First-principles data

compound	system	method	distance from B to Be (the 2 nearest Be) [Å]	stretching force constant between B and Be (the 2 nearest Be) [eV/Å²]	distance from B to Be (the 3rd to 4th nearest Be) [Å]	stretching force constant between B and Be (the 3rd to 4th nearest Be) [eV/Å²]	distance from B to Be (the 5th nearest Be) [Å]	stretching force constant between B and Be (the 5th nearest Be) [eV/Å²]
wurtzite beryllium oxide	B-for-O substitution (B_O), charge -3	GGA-PBEsol	1.69	13.9	1.75	10.6	1.78	7.5